Calculated properties

| compound | space group | method | calculated band gap [eV] |
|---|---|---|---|
| BaCa$_{2}$Al | P4/mmm, no. 123 | hybrid DFT (HSE06) | 0.00 |
| LaY$_{3}$In$_{4}$O$_{12}$ | Pm, no. 6 | DFT (PBEsol) | 2.78 |